Computed values

Crystal	Symmetry	System	Method	Result
TiPI	P3m1, #156	-	r2SCANh	calculated largest gap near EF 1.389 eV; calculated gap between the highest occupied and lowest unoccupied levels 1.389 eV
Sn3Ge2Si	P3m1, #156	-	PET-OMAD-S (machine-learned potential)	formation energy 0.06 eV/atom
Sn4S5Se2Te	Cm, #8	-	DFT-PBE	mean interatomic distance between tin and its 6 nearest neighbouring atoms 2.691 Å
Ba4AlFeNb2O12	Amm2	-	DFT-PBE	formation energy -2.72 eV/atom
PtRu5	P-6m2, #187	Cu substituting for Ru (Cu(Ru)) (site 3 of 3), doped at 1 in 20, biaxially strained by +1.5% in the (0001) plane	DFT-PBE	DOS within ~0.4 eV of EF 1.093 states/eV per atom
AlGa3In2N6	Cm, #8	neutral N interstitial (N(i)), periodic cell with 24 atoms	DFT-PBEsol	calculated gap between the highest occupied and lowest unoccupied levels 0.000 eV
W3S4Se2	Cm, #8	-	SevenNet-0+D3(BJ) (machine-learned potential)	bulk elastic modulus 70 GPa
Mg2GeSiN4	Pc, #7	neutral vacancy on the N sublattice (V(N)) (site 4 of 4), periodic cell with 32 atoms	DFT-PBE	M_tot per cell 1 μB; largest single-site spin moment (m_max) 0.413 μB